Calculated properties

[r²SCAN] AlN, Mg-on-Al substitution next to an Y-on-Al substitution, charge -1 (remark: such values missed their lab check): initial-state N 1s core-level binding energy shift relative to the pristine crystal for an atom 1.4 Å from the defect center = -1.50 eV, initial-state N 1s core-level binding energy shift relative to the pristine crystal for an atom 2.0 Å from the defect center = -0.65 eV, initial-state N 1s core-level binding-energy shift relative to the perfect crystal, averaged over 2 atoms 2.8 Å from the defect center = -0.97 eV, initial-state N 1s core-level binding-energy shift relative to the perfect crystal, averaged over 2 atoms 3.1 Å from the defect center = -1.20 eV, initial-state N 1s core-level binding energy shift relative to the pristine crystal for an atom 3.6 Å from the defect center = -0.67 eV, initial-state N 1s core-level binding energy shift relative to the pristine crystal for an atom 4.3 Å from the defect center = -0.24 eV
[r²SCAN] beta-Si3N4, Hf-on-Si substitution next to an O-on-N substitution, charge -3, on the N site with 3 Si at 1.73 to 1.74 Å (remark: such values missed their lab check): initial-state N 1s core-level binding-energy shift relative to the perfect crystal, averaged over 2 atoms 2.5 Å from the defect center = -2.30 eV, initial-state N 1s core-level binding-energy shift relative to the perfect crystal, averaged over 2 atoms 2.8 Å from the defect center = -1.80 eV, initial-state N 1s core-level binding energy shift relative to the pristine crystal for an atom 3.0 Å from the defect center = -2.13 eV, initial-state N 1s core-level binding energy shift relative to the pristine crystal for an atom 3.2 Å from the defect center = -1.01 eV, initial-state N 1s core-level binding-energy shift relative to the perfect crystal, averaged over 2 atoms 3.3 Å from the defect center = -1.86 eV, initial-state N 1s BE shift vs. pristine bulk (one atom at 3.7 Å from the defect center, lower-valued of 2 distinct environments there) = -1.46 eV
[r²SCAN] h-BN (space group P63/mmc), Mg on B's site next to N on B's site, at the measured lattice, charge -1 (remark: such values missed their lab check): initial-state N 1s core-level binding energy shift relative to the pristine crystal for an atom 1.0 Å from the defect center = -1.84 eV, initial-state N 1s BE shift vs. pristine bulk (one atom at 1.8 Å from the defect center, lower-valued of 2 distinct environments there) = -3.17 eV, initial-state ΔE_B(N 1s) w.r.t. perfect crystal (one atom at r = 1.8 Å from defect center, higher-valued of 2 site types at this r) = 2.34 eV, initial-state N 1s core-level binding energy shift relative to the pristine crystal for an atom 2.1 Å from the defect center = 0.16 eV, initial-state N 1s core-level binding energy shift relative to the pristine crystal for an atom 2.5 Å from the defect center = -3.12 eV, initial-state N 1s core-level binding energy shift relative to the pristine crystal for an atom 3.0 Å from the defect center = 0.14 eV
[r²SCAN] GaN, Re-on-Ga substitution, charge 0 (remark: such values missed their lab check): initial-state N 1s core-level binding-energy shift relative to the perfect crystal, averaged over 3 atoms 2.0 Å from the defect center = 0.20 eV, initial-state N 1s core-level binding energy shift relative to the pristine crystal for an atom 2.1 Å from the defect center = 0.14 eV, initial-state N 1s core-level binding energy shift relative to the pristine crystal for an atom 3.0 Å from the defect center = 0.23 eV